At the EAM (force field) level, Cu3Pt [P63/mmc] shows an atomic volume of 11.8 A^3/atom.
At the PBEsol level, IrLiSSe [R3m] shows a directionally averaged hole effective mass (harmonic mean) of 0.973 m_0.
At the PET-OMAD-S (machine-learned potential) level, WLu5YO12 [P1] shows an atomic volume of 13.0 A^3/atom.
At the r2SCAN+D4 level, SrCuO6I [P312] (remark: doubtful) shows a directionally averaged hole effective mass (harmonic mean) of 4.291 m_0.
According to PET-OMAD-S (machine-learned potential), CaInGe [P3m1] has a ΔE_f of -0.41 eV atom⁻¹.
According to r2SCAN, Ga2AuLa [R-3m] ((0001)-plane biaxial strain: -1.5%) has a D(E) averaged from about 0.2 eV below to about 0.2 eV above E_F of 0.443 states/eV per atom, a Fermi velocity averaged over the Fermi surface of 6.106 10⁵ m/s, a strain energy per atom of 5.440 meV per atom and an average in-plane stress (tensile positive) of -2.733 GPa.
At the PBEsol level, BAl3P3As [Pmm2] (remark: doubtful) shows an orientationally averaged electronic relative permittivity ε_r,∞ of 9.838 and an orientationally averaged refractive index in the long-wavelength limit of 3.137.
According to LDA, Ga4P2AsSb [P3m1] has a ΔE_f of -0.25 eV atom⁻¹.
According to HSE06+BSE, AlGa2InO6 [R-3] ((0001)-plane biaxial strain: +1.5%) has a BSE refractive index at 589 nm of 2.015.
At the r2SCAN level, LuCo2Ge2 [I4/mmm] (+3% uniaxial strain along [001]) shows an average lateral strain of -0.824 %.
According to LDA, SbSO [I4/mmm] has a D(E) averaged from about 0.4 eV below to about 0.4 eV above E_F of 0.124 states/eV per atom and an ω_max(Γ) of the simulation cell of 524.2 cm-1.
According to HISS, Sc3Ir2Ga [P4/mmm] (remark: doubtful) has a D(E) averaged from about 0.2 eV below to about 0.2 eV above E_F of 0.151 states/eV per atom.